DFT results

Task: estimate the rev-vdW-DF2 result for the reaction Ru(dmbd)(CO)3* + O* → Ru(CO)3* + CH3C(CH2)C(CH2)(CH3)O* on Ru(0001) (dmbd: 2,3-dimethylbutadiene) (remark: this method puts whole depositions too far uphill; a ligand is bound by another atom than usual).
Answer: reaction energy E_rxn, non-interacting separate adsorbates 0.79 eV

Task: estimate the r2SCAN on r2SCAN+rVV10 geometries result for a surface Cu atom (bonded to 9 Cu, and to Ge of the adsorbate; level with the adsorbate-free surface's top heavy atom; one of 2 alike) beside intact adsorbed Ge2H6 on Cu(111) (clean surface) (at a coverage of 1.14/nm²) (remark: partly dissociated, with a bond stretched by over 18%; at best metastable, as a reacted form is lower).
Answer: initial-state Bader charge of Cu (no core hole) 0.00 e and Bader charge on Cu in the core-hole state, including the charge of the hole 0.49 e

Task: estimate the r2SCAN+rVV10 result for one NO molecule in phosphosilicate glass with one P to eight Si (modelled as Si32P4O74) (at one cell's bottleneck, in a ring of 9 Si, 1 P and 10 O atoms, centred 2.25 Å from the nearest atom of the undisturbed glass, closest contact N to O 2.37 Å) (remark: not checked against measurements; the glass is a bond-switching model; the search can miss sites where the gas takes an electron or reacts).
Answer: energy barrier for permeation from the gas phase to the highest saddle point on the most favourable path through the glass 0.48 eV, overall diffusion barrier along the optimal minimum-energy path (MEP) through the glass, referenced to the lowest-energy site 0.80 eV and zero-point vibrational energy correction to the permeation barrier height 0.05 eV

Q: What does RPBE ΔSCF on r2SCAN+rVV10 geometries give for an O atom (bonded to 2 Al and Ni of the surface) of reacted N2O (split into N2 (on Ni) and O (on Al and Ni)) on clean (110)-oriented NiAl surface (at a coverage of 1.08/nm²) (remark: its lab check passed, but had no case like this; other products may be lower)?
A: The Fermi-referenced O 1s XPS binding energy calibrated to a single measured peak is 529.81 eV.

Q: What does optB88-vdW//rev-vdW-DF2 give for the WHCl₅ + H → WCl₅ + H₂ reaction with all species adsorbed on W(110) (remark: this method puts whole depositions too far uphill; a pose with a barely broken bond is lower)?
A: The reaction energy E_rxn, non-interacting separate adsorbates is -0.24 eV.

Task: estimate the HSE06 result for an O vacancy with 2 La occupying the place of 2 neighboring Hf in the interfacial region of amorphous HfO₂ on amorphous In₂O₃ (a-HfO₂ side of interface 1, d = 2.0 Å) (remark: one site in one model; shallow levels aren't counted).
Answer: q for E_VBM ≤ EF ≤ E_CBM in a-In₂O₃ 0.00 e

Q: What does r2SCAN+rVV10 give for Gd–Si co-doped polar o-phase ZrO₂ (Pca2_1) with Gd on 12.5% and Si on 6.25% of cation sites, compensated by vacancies on 3.12% of O sites (stress-free, Zr₂₆Gd₄Si₂O₆₂ SQS supercell, one configuration) (remark: the polar phase is strongly distorted)?
A: The effective coordination number of Gd is 6.9, the d_mean(Gd), bond length is 2.323 Å, the effective coordination number of Zr is 6.3, the d_mean(Zr), bond length is 2.133 Å, the effective coordination number of Si is 4.3 and the d_mean(Si), bond length is 1.707 Å.

Q: What does binary-encounter-Bethe (BEB) theory on Hartree-Fock orbitals with an ωB97M-V threshold give for gaseous Rh(Me-amd)(cod) (name: (1,5-cyclooctadiene)(N,N'-dimethylacetamidinato)rhodium) (remark: not checked against measurements; Hartree-Fock's electronic state may differ from DFT's)?
A: The total ionisation cross section σ_ion for 8 eV electrons is 0.283 Å², the total ionisation cross section σ_ion for 10 eV electrons is 1.00 Å², the total ionisation cross section σ_ion for 12 eV electrons is 2.58 Å², the total ionisation cross section σ_ion for 15 eV electrons is 6.16 Å², the total ionisation cross section σ_ion for 20 eV electrons is 14.1 Å² and the total ionisation cross section σ_ion for 30 eV electrons is 26.3 Å².

Task: estimate the r2SCAN on HSE06 geometries result for C on O's site in MgO [Fm-3m] (charge +3, spin 1/2, about Cs symmetry, nucleus: O with 1 C at 1.43 Å and 5 Mg at 2.11 to 2.41 Å, 1.43 Å from the atom with the most spin, mean of 2 alike) (remark: this charge is never the stable one; in a test radical the isotropic part was over 25% off the all-electron value).
Answer: ¹⁷O A_iso -24.3 MHz and A_dip(¹⁷O) (A∥ = A_iso + 2A_dip) -17.3 MHz

Q: What does RPBE ΔSCF on r2SCAN+rVV10 geometries give for an N atom (bonded to 3 H, and to Si of the surface) of intact adsorbed NH3 on NiSi(010) (clean surface, Pnma indexing, b = shortest axis) (at a coverage of 0.89/nm²) (remark: not checked against measurements; the thin slab distorts; the surface is metastable, as it has a lower form)?
A: The XPS chemical shift of N 1s vs. N bonded to 3 H in NH₃(g) (adsorbate-free surface work function added) is 0.15 eV.

Q: What does harmonic transition-state theory on optB88-vdW//rev-vdW-DF2 give for the reaction Si3H8* → SiH3SiHSiH3* + H* on Ru/Si-terminated CsCl-type RuSi(110) precovered with 1.2 dmbd per nm² (1.7 nm² cell, dmbd: 2,3-dimethylbutadiene) (remark: the same calculation in rev-vdW-DF2 missed its lab check on clean surfaces' barriers; an adsorbate has partly split; it may split as it lands; the surface itself rearranges)?
A: The lg(k_fwd/s⁻¹) at 200 °C is 5.3, the lg(k_fwd/s⁻¹) at 300 °C is 6.6 and the lg(k_fwd/s⁻¹) at 400 °C is 7.5.

Q: What does r2SCAN molecular dynamics give for one impact of a neutral 6.8 eV Xe atom on bare (111) face of Pt (target at 0 K, bombarded at 30° to the normal, line of incidence 1.38 and 1.69 Å from two Pt atoms in the top surface plane, depth zero at the highest host atom, negative on the vacuum side) (remark: one trajectory, not a mean)?
A: The substrate kinetic energy Ek at 1.3 fs is 0.00 eV, the substrate kinetic energy Ek at 24 fs is 0.00 eV, the substrate kinetic energy Ek at 44.4 fs is 0.00 eV, the substrate kinetic energy Ek at 65 fs is 0.00 eV, the substrate kinetic energy Ek at 86.4 fs is 0.05 eV and the substrate kinetic energy Ek at 112.7 fs is 0.99 eV.

Q: What does RPBE on rescaled r2SCAN geometries give for an isolated 0.45 nm thick (100) slab of RhAl (rhodium aluminide) [Pm-3m, no. 221] (3 atomic planes, top and bottom surfaces terminated by aluminum) (remark: this method missed its lab check on elements' work functions; the relaxation wasn't fully converged)?
A: The Φ is 4.11 eV.

Q: What does transition-state theory on r2SCAN+rVV10 give for the reaction MoCl5 → MoCl5* (between the inhibitors) at a full inhibitor layer of butylamine (bound by BuNH2 → C4H10N* + ½ H2; 5.9 per nm²) on bare Mo(110) slab (at a gas pressure of 10 Pa, in a 1.54 nm² simulation cell) (remark: not checked against measurements; each molecule is taken to wait as the bound ion; from a constrained structure, not a true saddle; the adsorbed precursor is ionized, so this holds only at about one per cell; the inhibitors move aside, over an unknown barrier; the top may be a constrained point on the way into the layer; with estimated vibrations)?
A: The lg(A/s⁻¹) for the forward reaction of the adsorbed reactant, T = 400 °C is 12.2 and the log10(k/s⁻¹) from the adsorbed state at 400 °C is -2.9.

Q: What does PBEsol give for the (132) surface of Al₃Sc (scandium trialuminide) (L12 structure, unreconstructed, vicinal to (111), lowest-energy edge termination in PBEsol at midway chemical potentials, whose least coordinated atom is Sc with 6 neighbours, with 0.33 more Sc atoms per period than the crystal and its terraces would have) (remark: not checked against measurements)?
A: The surface energy per unit area (chemical potentials midway between the pure elements' limits) is 1.7 J m⁻².

Q: What does RPBE//r2SCAN+rVV10 give for the reaction Ga(CH3)2* → GaCH3* + CH3* (decomposition of an adsorbed fragment; the group's CH3 moves to a surface Ga atom that is bonded to its site, and its Ga atom bonds to a surface As atom that is two bonds from its site) at two bonded surface atoms (Ga-CH3 and As-Ga(CH3)2) on otherwise uncovered (110) surface of GaAs (1.35 nm² surface cell) (remark: not checked against measurements)?
A: The reaction energy (ΔE_rxn) is 0.22 eV.

Task: estimate the r2SCAN+rVV10 result for w-GaN:In with In at 33.3% of cation sites (film orientation (0001), -3% biaxial strain, Ga₃₂In₁₆N₄₈ simulation cell, one quasi-random structure) (remark: not checked against measurements).
Answer: stiffened longitudinal acoustic velocity along c 7.61 km/s

Q: What does r2SCAN ΔSCF give for an O atom (neighbours Ga at 2.02 Å (which has 5 O), In at 2.08 Å (5 O), In at 2.10 Å (5 O), Zn at 2.40 Å (5 O); 2.55 Å from the defect) at an O vacancy holding one H (charge -1; as H on metal; the missing O was bonded to 1 In, 1 Ga and 1 Zn; nearest metals In at 1.6 Å, Ga at 1.7 Å, Zn at 2.5 Å, Zn at 2.7 Å and Ga at 3.7 Å) in amorphous InGaZnO4 (remark: not checked against measurements; a learned potential made the glass; metals trap two of the electrons, and in HSE06 such forms are almost never as stable as charge +1; without the cell's charged background, about 0.2 eV higher per unit of positive charge)?
A: The O 1s core-level shift (CLS) from the mean O binding energy in the pristine film is -0.50 eV.

Task: estimate the HSE06 on r2SCAN geometries result for a Zn atom (bonded to 4 O; 3.35 Å from the defect) at an O vacancy (charge +2; the missing O was bonded to 1 In and 3 Zn; nearest metals In at 2.3 Å, Zn at 2.4 Å, Zn at 2.5 Å, Zn at 2.7 Å and Zn at 3.3 Å) in amorphous indium zinc oxide with an atomic In:Zn ratio of 1:2 (remark: such values missed their lab check; a learned potential made the glass).
Answer: ⁶⁷Zn C_Q -17.4 MHz

Q: What does ωB97M-V//ωB97X-D3(BJ) give for the gas-phase reaction H2O + SiH(NH2)3 → H2 + Si(OH)(NH2)3 (second reactant: a molecular model of a hydride on nitride; surface modeled: silicon nitride) (remark: not checked against measurements)?
A: The reaction enthalpy ΔHr (298 K) is -108.7 kJ/mol, the reaction free energy ΔG at 100 °C and 1 bar is -98.1 kJ/mol, the reaction free energy ΔG at 200 °C and 1 bar is -95.8 kJ/mol, the reaction free energy ΔG at 300 °C and 1 bar is -93.7 kJ/mol and the reaction free energy ΔG at 400 °C and 1 bar is -92.0 kJ/mol.

Q: What does LAK on r2SCAN geometries give for a Zn atom (bonded to 5 O; 2.80 Å from the defect) at interstitial H (charge +1; as a hydroxyl; nearest metals In at 2.5 Å, In at 2.7 Å, Zn at 2.8 Å, In at 2.9 Å and In at 3.0 Å) in amorphous In-Ga-Zn oxide (In:Ga:Zn = 5:1:3) (remark: such values missed their lab check; a learned potential made the glass; the sign means little, as η is near 1)?
A: The ⁶⁷Zn C_Q is -25.1 MHz.

Q: What does ωB97M-V/SMD//B3LYP-D4 give for the aqueous cleavage of the Si-O bond of SiF3-OB(OH)3⁻ (a cluster model of borosilicate glass) by acid hydrolysis with H3O⁺ (3 additional explicit water molecules, 1 M etchant, associative mechanism) (remark: this method missed its lab check)?
A: The reactant complex (RC) electronic energy relative to infinitely separated reactants is -76.1 kJ/mol, the electronic energy of the first transition state (Si-O bond formation) relative to the separated reactants is -62.3 kJ/mol, the first-intermediate (adduct) electronic energy relative to the free reactants is -73.6 kJ/mol, the electronic energy of the second transition state (hydrogen transfer) with respect to the isolated reactants is -51.3 kJ/mol, the electronic energy of the second intermediate (adduct) relative to the isolated reactants is -78.8 kJ/mol and the third-step (H transfer) transition-state electronic energy relative to the reactants at infinite separation is -63.0 kJ/mol.

Task: estimate the ωB97X-D3(BJ) result for gaseous TiCl3Br⁺ (doublet, cation of: bromotrichlorotitanium).
Answer: smallest titanium–chlorine internuclear separation (central atom to ligand) 2.104 Å, longest Ti(center)–Cl(ligand) distance 2.185 Å, Ti-Br internuclear distance 2.430 Å, smallest Br–Ti–Cl bond angle 76 degrees, largest angle subtended at Ti by Br and Cl 114 degrees and smallest angle between two Ti–Cl bonds at the same Ti atom 115 degrees

Task: estimate the ωB97M-V//ωB97X-D3(BJ) result for W⁺ production in the gas phase through e⁻ + WF → W⁺ + F + 2e⁻ (remark: not checked against measurements; includes a large, rough spin-orbit shift).
Answer: thermochemical threshold at 0 K 13.03 eV

Task: estimate the r2SCAN result for an extra Na atom in amorphous Ta50N32O18 (relaxed from the largest voids, mean over sites) (remark: a learned potential made the glass).
Answer: Na Bader charge in the transition state for the lowest-barrier migration hop 0.83 e, atoms-in-molecules (AIM) volume of Na at the saddle of the easiest diffusion jump 6.9 Å3, local moment on the Na atom at the top of the lowest migration barrier 0.0 μB and distance from Na to its nearest atom at the easiest hop's saddle 2.02 Å

Task: estimate the LDA result for Hf₀.₅Zr₀.₅O₂, o-phase, Pbca, antipolar (in-plane lattice fixed to the polar phase's (111) plane at -2% biaxial strain, most stable orientation of this phase, one Hf₁₆Zr₁₆O₆₄ special quasirandom structure) (remark: not checked against measurements).
Answer: energy difference from the polar Pca2_1 film, E − E_film(Pca2_1) -21.4 meV per formula unit

Task: estimate the PBEsol on r2SCAN geometries result for an extra Cu atom in amorphous Ta3N5 (charge +1, Fermi level at mid-gap, mean over cells' lowest sites) (remark: not checked against measurements; a learned potential made the glass).
Answer: insertion energy relative to bulk Cu -0.51 eV and insertion energy relative to an isolated Cu atom -4.59 eV

Task: estimate the optB88-vdW//rev-vdW-DF2 result for the reaction RuH2(PF3)4(g) + 6 Al(C2H5)3(g) → RuAl6(s) + 4 PF3(g) + 18 C2H4(g) + 10 H2(g) (remark: this method missed its lab check, putting depositions too far uphill).
Answer: electronic energy of reaction 16.26 eV, ΔG_rxn (200 °C, each gas at 1 bar) -2.16 eV, ΔG_rxn (300 °C, each gas at 1 bar) -5.41 eV and ΔG_rxn (400 °C, each gas at 1 bar) -8.63 eV

Q: What does ωB97M-V//r2SCAN+rVV10 give for tricarbonyl(trimethylenemethane)ruthenium adsorbed on a full inhibitor layer of (dimethylamino)trimethylsilane (bound by SiMe3(NMe2) + H* → SiC3H9* + C2H7N; 3.4 per nm²), less one molecule per cell, on a-TiO₂ slab with 4.1 surface OH per nm² (1.46 nm² supercell) (remark: not checked against measurements; one patch of a glass that a learned potential made)?
A: The adsorption energy for molecular (undissociated) adsorption, negative if favourable is -0.66 eV.

Q: What does harmonic transition-state theory on rev-vdW-DF2 give for H atom transfer from adsorbed CNH₂ to the Al-terminated Al₃Ti(110) surface, leaving CNH* (remark: this method missed its lab check on barriers)?
A: The lg(k_fwd/s⁻¹) at 200 °C is 2.6, the lg(k_fwd/s⁻¹) at 300 °C is 4.5, the lg(k_fwd/s⁻¹) at 400 °C is 5.9 and the base-10 logarithm of the per-site reverse rate constant in s⁻¹ at 300 °C and unit coverages is 4.5.

Task: estimate the r2SCAN-D4//ωB97X-D3(BJ) result for the gas-phase dissociative electron attachment e⁻ + RhH2F → RhH2 + F⁻ (remark: not checked against measurements; a species has a lower, rearranged form).
Answer: thermochemical threshold at 0 K 0.52 eV

Q: What does r2SCAN give for iridium replacing silicon in CoSi (cobalt monosilicide) [P2₁3, no. 198] (remark: not checked against measurements; it's magnetic in only some functionals)?
A: The formation energy above that of the most favorable Ir site, at the Co-rich extreme where the formation energy of a native defect falls to zero is 0.82 eV, the formation energy above that of the most favorable Ir site, at the Si-rich extreme where the formation energy of a native defect falls to zero is 4.18 eV and the formation energy relative to the most stable Ir site, at the midpoint of the chemical potential range is 2.50 eV.